Computed values

Compound; Space group; Case; Theory; Remark; Result
InSb; F-43m, no. 216; zirconium replacing indium at the intrinsic stacking fault on the (111) plane, charge +1; HSE06 on r²SCAN geometries (VASP); "not checked against measurements; uncertain by about 0.005 eV from the potential step across the fault"; dopant segregation energy at the site closest to the fault plane, taken from the side of the polar fault with the lower dopant energy, negative values meaning segregation is favored -0.102 eV
TaSi2; P6_222, no. 180; substitutional O on the Si site at a stacking fault on the (0001) plane, with a shift of 1/6[2-1-10]; r²SCAN; "not checked against measurements; a lower structure may be missing"; "segregation energy at the site closest to the fault plane (negative = bound) 0.066 eV; E_seg at the most stable site near the fault, negative for binding -0.268 eV; Δγ per 1% of sites (dilute random solution estimate) -3.1 mJ/m²"
Si; Fd-3m, no. 227; Hf substituting for Si at the (111) coherent twin boundary, charge 0; r²SCAN (VASP); "not checked against measurements; a lower structure may be missing"; "segregation energy at the site closest to the fault plane (negative = bound) -0.047 eV; E_seg at the most stable site near the fault, negative for binding -0.431 eV; Δγ per 1% of sites (dilute random solution estimate) -9.7 mJ/m²"
TiN; Fm-3m, no. 225; Nb substituting for Ti at the cation-centred (111) coherent twin boundary; r²SCAN; not checked against measurements; "segregation energy at the site closest to the fault plane (negative = bound) -0.580 eV; Δγ per 1% of sites (dilute random solution estimate) -7.9 mJ/m²"
RuAl; Pm-3m; Si on Al's site at the top of the slip by [001] on (110); PBEsol on r²SCAN geometries; "not checked against measurements; the straight path's top, though a path that relaxes sideways is lower"; segregation energy at the site closest to the fault plane (negative = bound) -0.217 eV
GaSb; F-43m, no. 216; tellurium replacing antimony at the intrinsic stacking fault on the (111) plane, charge +1; r²SCAN; not checked against measurements; dopant segregation energy at the site closest to the fault plane, taken from the side of the polar fault with the lower dopant energy, negative values meaning segregation is favored -0.026 eV
one N atom filling a single Ir vacancy 0.6 Å beneath the Si-terminated (011) facet of IrSi; -; axes b < a < c, N relaxes off the site; BEEF-vdW on rescaled rev-vdW-DF2 geometries; "the same calculation in rev-vdW-DF2 missed its lab check on pure metals; reference state: a whole plane shifted sideways, so it may depend on the slab's size"; segregation energy E_seg with respect to the same type of site at a depth of 3.5 Å (negative if this site is favoured) -0.36 eV
AlAs; F-43m; Sn on As's site at the antiphase boundary on (110), after sliding sideways from the ideal structure, charge -1; HSE06 on r²SCAN geometries; "not checked against measurements; the reference site may not be converged"; segregation energy at the site closest to the fault plane (negative = bound) -0.818 eV